DFT results

r2SCAN run on HfVGe4 (space group C2/m) finished: atomic volume = 16.3 Å3/atom